Within Boltzmann equation in the hybrid HSE06, Sc2Ti2O7 (space group C2/m) (temperature: 300) is found to have a direction-averaged lattice thermal conductivity κ_lat at room temperature from the HSE06 phonon BTE of 7.89 W m⁻¹ K⁻¹, a smallest principal value of the HSE06 BTE lattice thermal conductivity tensor at room temperature of 7.47 W m⁻¹ K⁻¹, a ratio of largest to smallest principal lattice thermal conductivity at room temperature from the phonon Boltzmann equation at the HSE06 level of 1.14, an avg. phonon linewidth/frequency (300 K, BTE, HSE06) of 2.66 % and a wave-like tunneling fraction of κ_L at room temperature from the Boltzmann transport equation with HSE06 of 7.11 %.
Within Boltzmann equation in the hybrid HSE06, Ge(TeO3)2 (space group P21/c) (temperature: 300) is found to have a direction-averaged lattice thermal conductivity κ_lat at room temperature from the HSE06 phonon BTE of 6.98 W m⁻¹ K⁻¹, a smallest principal value of the HSE06 BTE lattice thermal conductivity tensor at room temperature of 4.31 W m⁻¹ K⁻¹, a ratio of largest to smallest principal lattice thermal conductivity at room temperature from the phonon Boltzmann equation at the HSE06 level of 2.49, an avg. phonon linewidth/frequency (300 K, BTE, HSE06) of 1.37 % and a wave-like tunneling fraction of κ_L at room temperature from the Boltzmann transport equation with HSE06 of 3.05 %.
ordered Hg0.5Zn0.5S (space group R3m) (temperature: 300) was studied in Boltzmann equation in the hybrid HSE06+D3, where its direction-averaged lattice thermal conductivity κ_lat at room temperature from the HSE06 phonon BTE equals 2.91 W m⁻¹ K⁻¹, its smallest principal value of the HSE06 BTE lattice thermal conductivity tensor at room temperature equals 2.03 W m⁻¹ K⁻¹, its ratio of largest to smallest principal lattice thermal conductivity at room temperature from the phonon Boltzmann equation at the HSE06 level equals 1.65, its avg. phonon linewidth/frequency (300 K, BTE, HSE06) equals 3.05 % and its wave-like tunneling fraction of κ_L at room temperature from the Boltzmann transport equation with HSE06 equals 3.23 %.
ThRu2P2 (space group Pnma) (temperature: 300) was studied in Boltzmann equation in the hybrid HSE06, where its direction-averaged lattice thermal conductivity κ_lat at room temperature from the HSE06 phonon BTE equals 11.01 W m⁻¹ K⁻¹, its smallest principal value of the HSE06 BTE lattice thermal conductivity tensor at room temperature equals 8.96 W m⁻¹ K⁻¹, its ratio of largest to smallest principal lattice thermal conductivity at room temperature from the phonon Boltzmann equation at the HSE06 level equals 1.51, its avg. phonon linewidth/frequency (300 K, BTE, HSE06) equals 0.74 % and its wave-like tunneling fraction of κ_L at room temperature from the Boltzmann transport equation with HSE06 equals 1.50 %.